r²SCAN predicts that LiAuBr2 (R-3m, #166) has a harmonic average of the effective mass of holes over crystal directions of 0.777 m_e.
GGA-PBE predicts that HfSiO4 (F-43m, #216) (remark: doubtful) has a harmonic average of the effective mass of holes over crystal directions of 1.980 m_e.
BLYP+D3 predicts that InAlO3 (R3c, #161) ((11-20) biaxial strain, ε = +0.5%) has a harmonic average of the effective mass of holes over crystal directions of 2.770 m_e.
GLLB-SC gives CaMgPCl (R3m, #160) (remark: doubtful) a harmonic average of the effective mass of holes over crystal directions of 0.630 m_e.
GLLB-SC gives NaAuBr2 (R-3m, #166) (P = 2 GPa) (remark: doubtful) a harmonic average of the effective mass of holes over crystal directions of 1.031 m_e.
r2SCAN+rVV10 gives GaY2N3 (P3m1, #156) a harmonic average of the effective mass of holes over crystal directions of 2.304 m_e.
DFT-LDA predicts that SnHf2N4 (Imma, #74) has a harmonic average of the effective mass of holes over crystal directions of 0.552 m_e.
GGA-PBEsol gives ordered Hf0.75Zr0.25O2 (Pmm2, #25) (remark: doubtful) a harmonic average of the effective mass of holes over crystal directions of 1.256 m_e.
optB88-vdW predicts that HfSi4C5 (P3m1, #156) has a harmonic average of the effective mass of holes over crystal directions of 0.727 m_e.
r²SCAN predicts that ordered Na0.5Li0.5AgIn2S4 (C2, #5) ((001) biaxial strain, ε = +3%) has a harmonic average of the effective mass of holes over crystal directions of 0.584 m_e, an E(ε) − E(0) of 9.424 meV per atom and an average in-plane normal stress (+ tensile, − compressive) of 2.051 GPa.
GGA-PBE gives ScBiAl2O6 (R3, #146) ((0001) biaxial strain, ε = +1%) a harmonic average of the effective mass of holes over crystal directions of 1.780 m_e, an E(ε) − E(0) of 2.510 meV per atom and an average in-plane normal stress (+ tensile, − compressive) of 4.045 GPa.
LDA+U gives TeCrO6 (Pm, #6) a harmonic average of the effective mass of holes over crystal directions of 5.165 m_e.
GGA-PBE predicts that SrCa2F6 (I4/mmm) (-1% biaxial strain in the (001) plane) has a harmonic average of the effective mass of holes over crystal directions of 2.180 m_e, an E(ε) − E(0) of 1.468 meV per atom and an average in-plane normal stress (+ tensile, − compressive) of -1.584 GPa.
GGA-PBEsol gives Ti2N2O (Imm2, #44) (cell parameters taken from Ge2N2O) a harmonic average of the effective mass of holes over crystal directions of 2.136 m_e.
GGA-PBE predicts that Y2ScInN4 (R-3m) has a harmonic average of the effective mass of holes over crystal directions of 0.435 m_e, a Hill shear modulus of 98.72 GPa, a Hill Young's modulus EH of 247.3 GPa, a C11 of 323.9 GPa and a C12 of 98.65 GPa.
GLLB-SC predicts that ordered MoTe0.75S1.25 (Cm, #8) ((100) biaxial strain, ε = -1.5%) has a harmonic average of the effective mass of holes over crystal directions of 2.957 m_e.
GLLB-SC predicts that ZnSnO2 (P4mm, #99) (P = 3 GPa) (remark: doubtful) has a harmonic average of the effective mass of holes over crystal directions of 0.696 m_e.
rVV10 gives ordered Mg0.5Zn0.5SnO2 (P4mm, #99) a harmonic average of the effective mass of holes over crystal directions of 0.741 m_e.
GLLB-SC gives CaZrO3 (Cm, #8) (remark: doubtful) a harmonic average of the effective mass of holes over crystal directions of 3.628 m_e.
r²SCAN predicts that LiNbO2 (P6_3/mmc, #194) has a harmonic average of the effective mass of holes over crystal directions of 0.663 m_e.
r²SCAN gives ordered SbCl1.5Br1.5 (Pm, #6) a harmonic average of the effective mass of holes over crystal directions of 2.027 m_e.
r2SCAN+D4 gives Hg11Ga4P4Cl16 (C2/m, #12) (-2% strain applied along the [001] axis) (remark: doubtful) a harmonic average of the effective mass of holes over crystal directions of 7.761 m_e.
PW91 gives SnGeSi2O8 (P1) (+2.4% biaxial strain in the (001) plane) (remark: doubtful) a harmonic average of the effective mass of holes over crystal directions of 3.175 m_e.
revPBE+D3(BJ) gives AlB3N4 (Imm2) (at 0.5 GPa) (remark: doubtful) a harmonic average of the effective mass of holes over crystal directions of 1.149 m_e.